| crystal | method | remark | result |
|---|---|---|---|
| protonolysis channel of the gas-phase PtF6 + (CH3)3CNH2 reaction leading to Pt((CH3)3CNH)F5 + HF | PBE0-D3(BJ)//ωB97X-D3(BJ) | the same calculation in ωB97M-V missed its lab check on transition metals' reaction enthalpies; a species has a lower, rearranged form; strong spin-orbit coupling is left out; a species is a high-lying triplet, not what would really form | reaction enthalpy at 298 K -248.8 kJ/mol |
| the gas-phase abstraction IrCl3 + SiCl3 → IrCl2 + SiCl4 | r2SCAN-D4//ωB97X-D3(BJ) | the same calculation in ωB97M-V missed its lab check on transition metals' reaction enthalpies; strong spin-orbit coupling is left out | reaction enthalpy at 298 K -184.3 kJ/mol |
| vapor-phase ligand metathesis of TaBr5 with SiH(CH3)3 giving TaHBr4 and SiBr(CH3)3 | PBE0-D3(BJ)//ωB97X-D3(BJ) | not checked against measurements | reaction enthalpy at 298 K 2.6 kJ/mol |
| gas-phase ligand exchange TaH3Cp2 + Al(CH3)3 → TaH2(CH3)Cp2 + AlH(CH3)2 | PBE0-D3(BJ)//ωB97X-D3(BJ) | not checked against measurements | reaction enthalpy at 298 K 71.4 kJ/mol |
| homogeneous gas-phase Nb((CH3)3CN)(N(CH3)2)3 + N2H4 reaction producing Nb((CH3)3CNH)(N(CH3)2)3(NH2NH) | ωB97M-V//ωB97X-D3(BJ) | not checked against measurements | reaction enthalpy at 298 K -37.0 kJ/mol; Gibbs energy of reaction at 100 °C and 1 bar 36.5 kJ/mol; Gibbs energy of reaction at 200 °C and 1 bar 55.3 kJ/mol; Gibbs energy of reaction at 300 °C and 1 bar 73.7 kJ/mol; Gibbs energy of reaction at 400 °C and 1 bar 91.7 kJ/mol |
| gas-phase reaction CF2C(OH)CHC(CF3)OH → CF3C(O)CHC(CF2)OH + H | ωB97M-V//PBE0-D3(BJ) | not checked against measurements | reaction enthalpy at 298 K 292.3 kJ/mol |
| gas-phase protolysis Rh(C2H4)2Cp + PH3 → Rh(C2H4)2(PH2) + CpH | ωB97M-V//ωB97X-D3(BJ) | this method missed its lab check on transition metals' reaction enthalpies | reaction enthalpy at 298 K 119.8 kJ/mol; Gibbs energy of reaction at 100 °C and 1 bar 110.1 kJ/mol; Gibbs energy of reaction at 200 °C and 1 bar 107.0 kJ/mol; Gibbs energy of reaction at 300 °C and 1 bar 103.7 kJ/mol; Gibbs energy of reaction at 400 °C and 1 bar 100.4 kJ/mol |
| vapor-phase ligand metathesis of BH(CH3)2 with AlH3 giving BH2CH3 and AlH2(CH3) | r2SCAN-D4//ωB97X-D3(BJ) | not checked against measurements | reaction enthalpy at 298 K 11.1 kJ/mol |
| gas-phase oxidative addition CuCp + CH3CH2I → Cu(C2H5)CpI | r2SCAN-D4//ωB97X-D3(BJ) | the same calculation in ωB97M-V missed its lab check on transition metals' reaction enthalpies; a species has a lower, rearranged form | reaction enthalpy at 298 K -169.2 kJ/mol |
| gas-phase formation of RuHCl(PF3)4 and H2 from RuH2(PF3)4 and HCl by protonolysis | r2SCAN-D4//ωB97X-D3(BJ) | the same calculation in ωB97M-V missed its lab check on transition metals' reaction enthalpies | reaction enthalpy at 298 K -18.3 kJ/mol |
| vapor-phase ligand metathesis of TaH3Cl2 with SiH4 giving TaH4Cl and SiH3Cl | PW6B95-D3(BJ)//ωB97X-D3(BJ) | not checked against measurements | reaction enthalpy at 298 K 123.5 kJ/mol |
| the gas-phase ligand exchange NiCl2 + SiH3N(CH3)2 → Ni(N(CH3)2)Cl + SiH3Cl | PBE0-D3(BJ)//ωB97X-D3(BJ) | not checked against measurements | reaction enthalpy at 298 K 9.9 kJ/mol |